Computed values

| Crystal | Space group | Theory | Remark | ΔH_mix relative to Mg2Zn4Se5Te (Cm) and Mg2Zn4S5Te (Cm) [meV per atom] |
|---|---|---|---|---|
| Mg2Zn4SeS4Te | Cm, #8 | LDA | doubtful: it includes the strain energy of another functional's geometry | -5.764 |